Simulation summary

crystal & system & theory & remark & result \\
\hline
H2O2* → 2 OH* step on Mo(110) bearing an adlayer of 4.5 N(CH3)2/nm² & cell cross-section 1.12 nm^2 & harmonic transition-state theory on r2SCAN+rVV10//rev-vdW-DF2 & the same calculation in rev-vdW-DF2 missed its lab check on clean surfaces' barriers; the layer rearranges into a higher form than its reference, and a lower one may exist; any barrier to entering the layer is left out; only an estimate, as no saddle converged & log10 of the probability of reaction per impinging gas molecule at 300 °C, provided the layer does not block it 0.0 \\
dissociation of adsorbed HCOOH into adsorbed COOH and H on Cl-precovered Ru(0001) (5.9 Cl atoms per nm²) & cell cross-section 1.02 nm^2 & harmonic transition-state theory on optB88-vdW//rev-vdW-DF2 & the same calculation in rev-vdW-DF2 missed its lab check on clean surfaces' barriers; any barrier to entering the layer is left out & log10 of the probability of reaction per impinging gas molecule at 300 °C, provided the layer does not block it -3.2 \\
the reaction Zn(C2H5)2* → Zn(C2H5)* + C2H5* on Ir(111) precovered with 6.8 Cl per nm² & 1.03 nm² cell & harmonic transition-state theory on rev-vdW-DF2 & this method missed its lab check on clean surfaces' barriers; the saddle is mainly another motion than the bond's breaking; may be too fast, as any rise to the separated fragments isn't counted & log10 of the probability of reaction per impinging gas molecule at 300 °C, provided the layer does not block it 0.0 \\
the reaction TaCl5* → TaCl4* + Cl* on Al-terminated Al3Ta(110) precovered with 17.2 Al per nm² & 1.4 nm² cell & harmonic transition-state theory on RPBE//rev-vdW-DF2 & no saddle was found on the path; may be too fast, as any rise to the separated fragments isn't counted & log10 of the reaction probability per incident gas molecule at 300 °C -10.2 \\